DFT results

According to GGA-PBEsol, O6PbRu2Sr [Fm-3m] has a cell length a of 7.848 Å, a density ρ of 8.147 g/cc, an average nearest-neighbour interatomic distance of 2.125 Å, a smallest first-neighbour distance of lead of 2.775 Å and a longest Pb–X distance (X = first-shell neighbor) of 2.775 Å.

At the r²SCAN level, C11b CuHf2 ((001)-plane biaxial strain: -0.8%) shows a cell length a of 3.135 Å, a unit cell dimension c of 11.23 Å, a density ρ of 12.65 g/cc, an average nearest-neighbour interatomic distance of 2.825 Å, a smallest first-neighbour distance of copper of 2.825 Å and a longest Cu–X distance (X = first-shell neighbor) of 3.135 Å. As measured, unstrained CuHf2 (C11b, I4/mmm) has a = 3.164, c = 11.153 Å.

According to GGA-PBEsol, ScInO3 [R32] (+1% biaxial strain in the (0001) plane) has a cell length a of 5.450 Å, a unit cell dimension c of 14.28 Å, a density ρ of 5.637 g/cc, an average nearest-neighbour interatomic distance of 2.101 Å, a smallest first-neighbour distance of indium of 2.126 Å and a longest In–X distance (X = first-shell neighbor) of 2.272 Å.

According to GGA-PBE, CdO2Zn [P3m1] has a cell length a of 3.414 Å, a unit cell dimension c of 17.16 Å, a density ρ of 6.032 g/cc, an average nearest-neighbour interatomic distance of 2.057 Å, a smallest first-neighbour distance of oxygen of 1.965 Å and a longest O–X distance (X = first-shell neighbor) of 2.219 Å.

At the GGA-PBEsol level, MnVZn6 [P4/mmm] ((001)-plane biaxial strain: -2.4%) (remark: doubtful) shows a cell length a of 3.682 Å, a unit cell dimension c of 7.552 Å, a density ρ of 8.081 g/cc, an average nearest-neighbour interatomic distance of 2.603 Å, a smallest first-neighbour distance of manganese of 2.603 Å and a longest Mn–X distance (X = first-shell neighbor) of 2.617 Å.

At the PBE+U level, La3O6V [Cmc2_1] shows a cell length a of 9.466 Å, a length of lattice vector b of 11.90 Å and a unit cell dimension c of 5.775 Å.

According to GGA-PBEsol, MgO2Zn [R3m] ((0001)-plane biaxial strain: +1.6%) has a cell length a of 3.283 Å, a unit cell dimension c of 31.15 Å, a density ρ of 4.170 g/cc, an average nearest-neighbour interatomic distance of 1.982 Å, a smallest first-neighbour distance of zinc of 1.979 Å and a longest Zn–X distance (X = first-shell neighbor) of 1.996 Å.

At the GGA-PBE level, Cu2Fe4Nd2P5 [I4/mmm] shows a cell length a of 3.820 Å and a unit cell dimension c of 26.39 Å.

At the GGA-PBE level, BaMnSb2 [I4/mmm] ((001)-plane biaxial strain: -1.2%) (remark: not the ground state) shows a cell length a of 4.429 Å, a unit cell dimension c of 24.94 Å, a density ρ of 5.917 g/cc, an average nearest-neighbour interatomic distance of 3.055 Å, a smallest first-neighbour distance of manganese of 2.748 Å and a longest Mn–X distance (X = first-shell neighbor) of 2.748 Å. Experimentally, unstrained BaMnSb2 (D023, I4/mmm) has a = 4.53, c = 24.34 Å.

At the GGA-PBEsol level, Zn5S4Se [R3m] (at 6 GPa) shows a cell length a of 3.738 Å, a unit cell dimension c of 45.97 Å, a density ρ of 4.783 g/cc, an average nearest-neighbour interatomic distance of 2.279 Å, a smallest first-neighbour distance of sulfur of 2.261 Å and a longest S–X distance (X = first-shell neighbor) of 2.281 Å.

At the GGA-PBEsol level, antiperovskite AlCFe3 shows a cell length a of 3.728 Å, a density ρ of 6.617 g/cc and an average nearest-neighbour interatomic distance of 2.019 Å. Experimentally, AlCFe3 (Pm-3m) has a = 3.758 Å (CaTiO3 type).

According to PBE+D3(BJ), S3SeVW [P3m1] has a cell length a of 3.177 Å, a unit cell dimension c of 12.10 Å, a density ρ of 6.434 g/cc, an average nearest-neighbour interatomic distance of 2.393 Å, a smallest first-neighbour distance of sulfur of 2.323 Å and a longest S–X distance (X = first-shell neighbor) of 2.413 Å.